{"compound": "the gas-phase dissociative ionization e⁻ + AlHPh → AlPh⁺ + H + 2 e⁻", "method": "B2GP-PLYP-D3(BJ)//ωB97X-D3(BJ)", "remark": "not checked against measurements", "thermochemical threshold energy at 0 K [eV]": 9.42}
{"compound": "dissociative electron attachment to gas-phase AlF2(NH2) yielding F⁻ and AlF(NH2)", "method": "B2GP-PLYP-D3(BJ)//ωB97X-D3(BJ)", "remark": "not checked against measurements", "thermochemical threshold energy at 0 K [eV]": 3.38}
{"compound": "dissociative electron attachment to gas-phase GeHFCl yielding F⁻ and GeHCl", "method": "PBE0-D3(BJ)//ωB97X-D3(BJ)", "remark": "not checked against measurements", "thermochemical threshold energy at 0 K [eV]": 0.58}
{"compound": "the gas-phase ion-pair formation e⁻ + AlH(NH2)2 → AlH(NH2)⁺ + NH2⁻ + e⁻", "method": "CCSD(T)//ωB97X-D3(BJ)", "remark": "not checked against measurements", "thermochemical threshold energy at 0 K [eV]": 10.75}
{"compound": "gas-phase ion-pair formation e⁻ + InMe3(C2H4) → InMe3⁻ + C2H4⁺ + e⁻", "method": "ωB97M-V//ωB97X-D3(BJ)", "remark": "not checked against measurements", "thermochemical threshold energy at 0 K [eV]": 10.30}
{"compound": "reaction TaCl2Br3(g) + e⁻ → TaCl2Br2⁻(g) + Br(g)", "method": "PBE0-D3(BJ)//ωB97X-D3(BJ)", "remark": "not checked against measurements", "thermochemical threshold energy at 0 K [eV]": 0.99}
{"compound": "gas-phase dissociative electron attachment e⁻ + Zn(NEtMe) → Zn + NEtMe⁻", "method": "CCSD(T)//ωB97X-D3(BJ)", "remark": "not checked against measurements", "thermochemical threshold energy at 0 K [eV]": -0.05}
{"compound": "gas-phase dissociative ionization e⁻ + ZrMeCl3 → ZrMeCl2 + Cl⁺ + 2 e⁻", "method": "ωB97M-V//ωB97X-D3(BJ)", "remark": "not checked against measurements", "thermochemical threshold energy at 0 K [eV]": 18.08}
{"compound": "gas-phase DEA reaction e⁻ + CaS → Ca + S⁻", "method": "r²SCAN-D4//ωB97X-D3(BJ)", "remark": "not checked against measurements", "thermochemical threshold energy at 0 K [eV]": 1.82}
{"compound": "gas-phase dissociative attachment (e + Ru(CO)2(PF3) → PF3⁻ + Ru(CO)2)", "method": "PBE0-D3(BJ)//ωB97X-D3(BJ)", "remark": "not checked against measurements", "thermochemical threshold energy at 0 K [eV]": 1.85}
{"compound": "e + Sb(CF3) → Sb+ + CF3- + e (ion-pair production, gas phase)", "method": "ωB97M-V//ωB97X-D3(BJ)", "remark": "not checked against measurements; an atom's spin-orbit lowering may be too small", "thermochemical threshold energy at 0 K [eV]": 8.88}
{"compound": "gas-phase negative-ion formation process WH + e⁻ → H + W⁻", "method": "PBE0-D3(BJ)//ωB97X-D3(BJ)", "remark": "not checked against measurements", "thermochemical threshold energy at 0 K [eV]": 1.99}
{"compound": "dissociative ionization of gas-phase H2O2 by electron impact to give HO2⁺ + H + 2e⁻", "system": "parent molecule: hydrogen peroxide", "method": "ωB97M-V//ωB97X-D3(BJ)", "thermochemical threshold energy at 0 K [eV]": 14.81}
{"compound": "the gas-phase dissociative ionization e⁻ + Co(MeCp)(CO) → Co(MeCp) + CO⁺ + 2 e⁻", "method": "ωB97M-V//ωB97X-D3(BJ)", "remark": "not checked against measurements", "thermochemical threshold energy at 0 K [eV]": 16.03}
{"compound": "the gas-phase dissociative ionization e⁻ + CoH2 → CoH⁺ + H + 2 e⁻", "method": "PBE0-D3(BJ)//ωB97X-D3(BJ)", "remark": "not checked against measurements", "thermochemical threshold energy at 0 K [eV]": 10.31}
{"compound": "reaction C2H5(g) + e⁻ → CH3CH⁻(g) + H(g)", "system": "parent molecule: ethyl radical", "method": "PBE0-D3(BJ)//ωB97X-D3(BJ)", "remark": "not checked against measurements", "thermochemical threshold energy at 0 K [eV]": 4.26}
{"compound": "gas-phase dipolar dissociation e⁻ + CoH(CO)4 → CoH(CO)3⁻ + CO⁺ + e⁻", "method": "r²SCAN-D4//ωB97X-D3(BJ)", "remark": "not checked against measurements; the double hybrid and the other functionals disagree", "thermochemical threshold energy at 0 K [eV]": 13.57}
{"compound": "gas-phase negative-ion formation process PdCl + e⁻ → Cl + Pd⁻", "method": "r²SCAN-D4//ωB97X-D3(BJ)", "remark": "not checked against measurements", "thermochemical threshold energy at 0 K [eV]": 2.45}
{"compound": "gas-phase ion-pair formation e⁻ + CuCp(OH) → CuCp⁺ + OH⁻ + e⁻", "method": "r²SCAN-D4//ωB97X-D3(BJ)", "remark": "not checked against measurements; the double hybrid and the other functionals disagree", "thermochemical threshold energy at 0 K [eV]": 9.15}
{"compound": "the gas-phase dissociative ionization e⁻ + Zr(allyl)Cl3 → Zr(allyl)Cl2⁺ + Cl + 2 e⁻", "method": "ωB97M-V//ωB97X-D3(BJ)", "remark": "not checked against measurements", "thermochemical threshold energy at 0 K [eV]": 11.31}
{"compound": "gas-phase dissociative ionization e⁻ + Se(tBu)Cl → SeCl⁺ + tBu + 2 e⁻", "method": "PBE0-D3(BJ)//ωB97X-D3(BJ)", "remark": "not checked against measurements", "thermochemical threshold energy at 0 K [eV]": 11.70}
{"compound": "gas-phase dissociative electron attachment e⁻ + ZrCpMe2 → ZrMe2 + Cp⁻", "method": "ωB97M-V//ωB97X-D3(BJ)", "remark": "not checked against measurements; a ground state's spin is unsure", "thermochemical threshold energy at 0 K [eV]": 2.84}
{"compound": "gas-phase ion-pair formation e⁻ + EtCOOH → CH3CHC(O)OH⁺ + H⁻ + e⁻", "system": "parent molecule: propionic acid", "method": "CCSD(T)//ωB97X-D3(BJ)", "remark": "not checked against measurements", "thermochemical threshold energy at 0 K [eV]": 11.78}
{"compound": "gas-phase ion-pair formation e⁻ + Hmmp → mmp⁺ (rearranged) + H⁻ + e⁻", "system": "parent molecule: 1-methoxy-2-methyl-2-propanol, mmp: 1-methoxy-2-methyl-2-propoxyl radical", "method": "B2GP-PLYP-D3(BJ)//ωB97X-D3(BJ)", "remark": "not checked against measurements", "thermochemical threshold energy at 0 K [eV]": 9.40}